Computed values

r²SCAN+rVV10 run on trigonal ordered ZnSe₀.₈S₀.₂ (space group P3m1) finished: mass density = 5.14 g/cm^3, decomposition energy (negative if stable) = 12 meV atom⁻¹, E_coh per atom = 3.08 eV atom⁻¹
r²SCAN+rVV10 run on Hg3BeS4 (space group I-42m) finished: mass density = 6.94 g/cm^3, decomposition energy (negative if stable) = 53 meV atom⁻¹, E_coh per atom = 2.72 eV atom⁻¹
r2SCAN run on orthorhombic Co₃Ga₉Sm₂ (space group Cmcm) finished: mass density = 8.33 g/cm^3, decomposition energy (negative if stable) = 11 meV atom⁻¹, DOS(EF) = 0.38 per eV per atom
r²SCAN+rVV10 run on rhombohedral CaErTe₂ (space group R3̄m) finished: mass density = 6.50 g/cm^3, decomposition energy (negative if stable) = 27 meV atom⁻¹, DOS(EF) = 0.40 per eV per atom
r2SCAN run on orthorhombic GdInO₃ finished: mass density = 8.06 g/cm^3, decomposition energy (negative if stable) = 26 meV atom⁻¹, E_coh per atom = 5.74 eV atom⁻¹
r2SCAN run on orthorhombic Ba₂Pd (space group Pnma) finished: mass density = 5.56 g/cm^3, decomposition energy (negative if stable) = 81 meV atom⁻¹, E_coh per atom = 3.10 eV atom⁻¹, DOS(EF) = 0.77 per eV per atom
r²SCAN+rVV10 run on monoclinic Li₂S₃Sn₂ (space group C2/m) finished: mass density = 3.38 g/cm^3, decomposition energy (negative if stable) = 97 meV atom⁻¹, E_coh per atom = 3.62 eV atom⁻¹
r²SCAN+U run on Pb2Ti4O9F2 (space group C2/m) finished: mass density = 6.16 g/cm^3, decomposition energy (negative if stable) = -2 meV atom⁻¹
r2SCAN run on orthorhombic GeHHf (space group Cmcm) finished: mass density = 10.71 g/cm^3, decomposition energy (negative if stable) = 240 meV atom⁻¹, DOS(EF) = 0.43 per eV per atom
r2SCAN run on cubic La₃O₁₂Sc₅ (space group Ia3̄d) finished: mass density = 4.86 g/cm^3, decomposition energy (negative if stable) = 81 meV atom⁻¹, E_coh per atom = 7.06 eV atom⁻¹
r²SCAN+rVV10 run on PaSc (space group P-6m2) finished: mass density = 9.64 g/cm^3, decomposition energy (negative if stable) = 86 meV atom⁻¹, E_coh per atom = 5.45 eV atom⁻¹, DOS(EF) = 1.85 per eV per atom
r2SCAN run on orthorhombic CrPRu (space group Pnma) finished: mass density = 7.63 g/cm^3, decomposition energy (negative if stable) = -143 meV atom⁻¹, E_coh per atom = 5.02 eV atom⁻¹
r2SCAN run on cubic MgO₆Pb₂Te (space group Fm3̄m) finished: mass density = 8.64 g/cm^3, decomposition energy (negative if stable) = 6 meV atom⁻¹, E_coh per atom = 4.28 eV atom⁻¹
r2SCAN run on V6MnSi (space group Pm-3) finished: mass density = 6.29 g/cm^3, decomposition energy (negative if stable) = 30 meV atom⁻¹, E_coh per atom = 4.78 eV atom⁻¹, DOS(EF) = 0.68 per eV per atom
r2SCAN run on tetragonal Ca₂NiO₄ (space group I4/mmm) finished: mass density = 4.27 g/cm^3, decomposition energy (negative if stable) = 65 meV atom⁻¹, E_coh per atom = 5.12 eV atom⁻¹, DOS(EF) = 0.45 per eV per atom
r2SCAN run on Ta2VO6 (space group P42/mnm) finished: mass density = 8.15 g/cm^3, decomposition energy (negative if stable) = -46 meV atom⁻¹, E_coh per atom = 7.15 eV atom⁻¹
r2SCAN run on orthorhombic Sb₂SmZn (space group C222₁) finished: mass density = 7.31 g/cm^3, decomposition energy (negative if stable) = 113 meV atom⁻¹, DOS(EF) = 0.29 per eV per atom
r2SCAN run on tetragonal AgOSTb (space group P4/nmm) finished: mass density = 7.61 g/cm^3, decomposition energy (negative if stable) = 62 meV atom⁻¹
r2SCAN run on tetragonal FeMn₆Rh (space group P4/mmm) finished: mass density = 7.43 g/cm^3, decomposition energy (negative if stable) = 24 meV atom⁻¹, E_coh per atom = 3.83 eV atom⁻¹, DOS(EF) = 0.32 per eV per atom
r2SCAN run on orthorhombic CaO₆PbTi₂ (space group Pmc2₁) finished: mass density = 6.14 g/cm^3, decomposition energy (negative if stable) = 21 meV atom⁻¹, E_coh per atom = 6.11 eV atom⁻¹
r2SCAN run on Cs4HfO4 (space group P21/c) finished: mass density = 5.39 g/cm^3, decomposition energy (negative if stable) = -55 meV atom⁻¹, E_coh per atom = 4.50 eV atom⁻¹
r2SCAN run on Sr2Ga2O5 (space group Pbam) finished: mass density = 5.70 g/cm^3, decomposition energy (negative if stable) = 62 meV atom⁻¹, E_coh per atom = 5.11 eV atom⁻¹
r2SCAN run on monoclinic Sc₃Se₂Te₂ (space group C2/m) finished: mass density = 5.11 g/cm^3, decomposition energy (negative if stable) = 19 meV atom⁻¹, E_coh per atom = 4.79 eV atom⁻¹, DOS(EF) = 0.33 per eV per atom
r2SCAN run on YMoN2 (space group P-1) finished: mass density = 7.44 g/cm^3, decomposition energy (negative if stable) = 155 meV atom⁻¹, E_coh per atom = 5.99 eV atom⁻¹